{"compound": "gaseous SiF2(OtBu)", "system": "name: (tert-butoxo)difluorosilicon", "method": "ωB97X-D3(BJ)", "shortest center-to-ligand Si-F distance [Å]": 1.595, "longest Si–F distance from the central atom to a ligand [Å]": 1.605, "interatomic distance d(Si-O) [Å]": 1.618, "θ_F-Si-F [°]": 107, "minimum F-Si-O angle [°]": 106, "max. bond angle F-Si-O [°]": 111}
{"compound": "gaseous SiF4⁻", "system": "doublet, anion of: silicon tetrafluoride", "method": "ωB97X-D3(BJ)", "remark": "the ion is at best metastable", "shortest center-to-ligand Si-F distance [Å]": 1.641, "longest Si–F distance from the central atom to a ligand [Å]": 1.688, "minimum F-Si-F angle [°]": 95, "maximum F–Si–F valence angle [°]": 165}
{"compound": "gaseous SiF3(NH2)⁻", "system": "doublet, anion of: aminotrifluorosilane", "method": "ωB97X-D3(BJ)", "remark": "the ion is at best metastable", "shortest center-to-ligand Si-F distance [Å]": 1.649, "longest Si–F distance from the central atom to a ligand [Å]": 1.707, "interatomic distance d(Si-N) [Å]": 1.755, "minimum F-Si-F angle [°]": 94, "maximum F–Si–F valence angle [°]": 168, "minimum F-Si-N angle [°]": 93}